DFT results

At the r²SCAN level, Sc3PdZn2 intermetallic (P-3m1, no. 164) shows an average QTAIM atomic volume of Sc of 11.8 Å3, an average QTAIM atomic volume of Pd of 28.0 Å3 and an average QTAIM atomic volume of Zn of 23.1 Å3.